DFT results

formula & symmetry & case & method & remark & result \\
\hline
CrMn2I6 & C2/m & +1% biaxial strain in the (001) plane & DFT-HSE06 & - & magnetization M 1.56 μB per atom \\
Co7Ru & P-6m2 & - & r2SCAN+rVV10 & - & magnetization M 1.67 μB per atom \\
In5Ag3 & Pmmm & - & r2SCAN+SOC & - & formation enthalpy 0.03 eV atom⁻¹ \\
Cd3Hg2S4Se & I-4m2 & same cell size and shape as Hg2Mg3S4Se & DFT-HSE06 & - & calculated band gap 1.38 eV \\
In2La4O & I4/mmm & - & MACE-MPA-0 (machine-learned potential) & - & compression modulus 52 GPa \\
Ga2AlCu3Te6 & Cm & Cm ordering, 40% unlike pairs & PET-MAD-S 1.6 (machine-learned potential) & - & transverse sound velocity vt of the polycrystalline aggregate 1.960 km s⁻¹; ΘD (elastic) 215.9 K \\
Sn2Ta3Zr & Fmm2 & - & OFR2 & - & N(E) within ~0.2 eV of EF 0.695 states/eV per atom \\
CrTi3HfC5 & R3m & under biaxial strain of -1.5% in the (0001) plane & PET-OMat-S (machine-learned potential) & - & energy relative to the unstrained structure 7.488 meV atom⁻¹; ⟨σ∥⟩ (tension positive) -7.850 GPa \\
CH3Cl & P21/c & - & rVV10 & doubtful & cell volume per atom 12.1 Å^3/atom \\
Al3GaN2As2 & Cm & under biaxial strain of -0.5% in the (010) plane & DFT-PBEsol & - & cell volume per atom 15.5 Å^3/atom \\
In4Pt3IrSr2 & P-4m2 & - & PET-OMAD-S (machine-learned potential) & - & C44 7.31 GPa; Poisson's ratio (Voigt–Reuss–Hill average) 0.433; longitudinal acoustic velocity (polycrystalline average) 3.195 km s⁻¹; transverse sound velocity vt of the polycrystalline aggregate 1.097 km s⁻¹; ΘD (elastic) 131.7 K \\
TiHfPb2O6 & P4/mmm & - & DFT-PBEsol & - & calculated minimum direct energy gap 1.614 eV \\